First-principles data

the aqueous cleavage of the Si-O bond of Si(NH2)2(OH)-OSiH3 (a cluster model of silicon oxynitride) by HF with H3PO4, 3 further explicit waters, etchant at 1 mol/L, its parts already together, associative path; PBE0-D3(BJ)/SMD//B3LYP-D4 (remark: this method missed its lab check; probably overstates the barrier, as another protonated group would leave first); Gibbs free energy of activation ΔG‡ at 25 °C for the greatest climb from the reactants or any previously reached minimum (whether or not on the path) 64.6 kJ/mol; log10(k<sub>Eyring</sub>/s⁻¹) per bond at 25 °C with 1 mol/L pre-associated etchant 1.5
the aqueous cleavage of the Ti-O bond of Ti(OH)3-OTi(OH)3 (a cluster model of TiO2) by H3PO4, 2 further explicit waters, etchant at 1 mol/L, a path on which the metal first binds the new group; PBE0-D3(BJ)/SMD//B3LYP-D4 (remark: this method missed its lab check; B3LYP-D4 and ωB97M-V disagree, so the saddle may be misplaced; the metal has fewer neighbors than in many solids, so may react far more easily than its film; the metal may hold too few waters; ωB97M-V's barriers on metals are below measured ones; forms with a further bridge, which can be much lower, were left out); Gibbs free energy of activation ΔG‡ at 25 °C for the greatest climb from the reactants or any previously reached minimum (whether or not on the path) 55.9 kJ/mol; log10(k<sub>Eyring</sub>/s⁻¹) per bond at 25 °C with 1 mol/L etchant 3.0
breaking of the Si-Sn bond in a cluster model of SiGeSn, SiH<sub>2</sub>(OH)-SnH<sub>3</sub>, on reaction with HF<sub>2</sub>⁻ in the aqueous phase, 3 additional explicit H₂O, etchant at 1 mol L⁻¹, alternative pathway (direct, no adduct) rather than the lowest found; r2SCAN-D4/SMD//B3LYP-D4 (remark: this method missed its lab check); overall free-energy barrier ΔG‡ (25 °C, largest climb from the reactants or any earlier minimum) 46.6 kJ/mol
germanium–oxygen bond rupture by H<sub>2</sub>O<sub>2</sub> in water, with the oxygen–oxygen bond preserved, for the GeF<sub>3</sub>–OSi(OH)<sub>3</sub> cluster representing germanium silicate, 3 additional explicit H₂O, etchant at 1 mol L⁻¹, alternative pathway (associative) rather than the lowest found; LC-ωPBE-D3(BJ)/SMD//B3LYP-D4 (remark: this method missed its lab check; rough, as a constrained structure stands in for a saddle); overall free-energy barrier ΔG‡ (25 °C, largest climb from the reactants or any earlier minimum) 47.6 kJ/mol
aqueous cleavage, by acid hydrolysis with H<sub>3</sub>O⁺, of the Al-O bond of Al(OH)<sub>2</sub>(H<sub>2</sub>O)-OSi(OH)<sub>3</sub> in a cluster model of aluminum silicate, microsolvated by 3 additional H2O, c(etchant) = 1 mol/L, bond hydrolysis; ωB97M-V/C-PCM//B3LYP-D4 (remark: this method missed its lab check; the metal has fewer neighbors than in many solids, so may react far more easily than its film; the metal may hold too few waters; ωB97M-V's barriers on metals are below measured ones; forms with a further bridge, which can be much lower, were left out); overall free-energy barrier ΔG‡ (25 °C, largest climb from the reactants or any earlier minimum) 55.8 kJ/mol; log10(k<sub>Eyring</sub>/s⁻¹) per bond at 25 °C with 1 mol/L etchant 3.0
HO<sub>2</sub>⁻-mediated cleavage of the Si-N bond of the silicon nitride cluster model SiH(OH)<sub>2</sub>-NHSiH<sub>3</sub> in water, the O-O bond of HO<sub>2</sub>⁻ staying intact, 3 added explicit waters, c(etchant) = 1 mol/L, along the associative path; r2SCAN-D4/SMD//B3LYP-D4 (remark: this method missed its lab check; ωB97M-V's Si-N barriers are far below those from measured etch rates); overall free-energy barrier ΔG‡ (25 °C, largest climb from the reactants or any earlier minimum) 34.9 kJ/mol; log10(k<sub>Eyring</sub>/s⁻¹) per bond at 25 °C with 1 mol/L etchant 6.7
aqueous cleavage of the Si-O bond of Si(C(CH3)3)(CH3)2-OSiH3 (a cluster model of a silylated oxide or low-k film) by HF, direct reaction in 1 M etchant without forming an adduct, 3 extra explicit solvent waters; LC-ωPBE-D3(BJ)/SMD//B3LYP-D4 (remark: this method missed its lab check); overall free-energy barrier ΔG‡ (25 °C, largest climb from the reactants or any earlier minimum) 124.2 kJ/mol; log10(k<sub>Eyring</sub>/s⁻¹) per bond at 25 °C with 1 mol/L etchant -9.0
aqueous cleavage of the Si-O bond of Si(OH)3-OPO(OH)2 (a cluster model of phosphosilicate glass) by OH⁻ with N(CH3)4⁺, associative mechanism, not the lowest pathway located, 3 additional explicit waters, preformed etchant complex at 1 mol/L; ωB97M-V/C-PCM//B3LYP-D4 (remark: this method missed its lab check); overall free-energy barrier ΔG‡ (25 °C, largest climb from the reactants or any earlier minimum) 53.0 kJ/mol